First-principles data

reaction Mo(PhEt)2(g) + 8 N2H4(g) → Mo(s) + 16 HCN(g) + 18 H2(g), PhEt: ethylbenzene by r2SCAN+rVV10//rev-vdW-DF2 (remark: this method missed its lab check, putting depositions too far uphill) => electronic energy change of the reaction, ΔE 22.49 eV, ΔG_rxn (200 °C, each gas at 1 bar) 0.52 eV, ΔG_rxn (300 °C, each gas at 1 bar) -3.02 eV, ΔG_rxn (400 °C, each gas at 1 bar) -6.61 eV
overall reaction Ru(CO)5(g) + 5 N2O(g) → Ru(s) + 5 CO2(g) + 5 N2(g) by optB88-vdW//rev-vdW-DF2 (remark: this method missed its lab check, putting depositions too far uphill) => electronic energy change of the reaction, ΔE -14.21 eV, ΔG_rxn (200 °C, each gas at 1 bar) -16.71 eV, ΔG_rxn (300 °C, each gas at 1 bar) -17.19 eV, ΔG_rxn (400 °C, each gas at 1 bar) -17.68 eV